First-principles data

Task: estimate the GGA-PBEsol result for F$_{6}$MoSr (space group C2/m) (+1.5% biaxial strain in the (100) plane).
Answer: largest F–ligand distance in the first coordination shell 1.976 Å and relative change in the (100) interplanar spacing -2.309 %

Q: What does HSE give for FSeZn (space group C2) (+0.8% biaxial strain in the (001) plane)?
A: The largest F–ligand distance in the first coordination shell is 1.943 Å and the relative change in the (001) interplanar spacing is -0.315 %.

Task: estimate the r²SCAN result for AgF$_{5}$Fr (space group C2/m) (+2% biaxial strain in the (010) plane).
Answer: largest F–ligand distance in the first coordination shell 2.100 Å and relative change in the (010) interplanar spacing -0.366 %

Task: estimate the r2SCAN+D3(BJ) result for C$_{2}$F$_{6}$S (space group P2$_{1}$/m) (at 4 GPa).
Answer: largest F–ligand distance in the first coordination shell 1.563 Å and volume strain ε$_{V}$ -16.98 %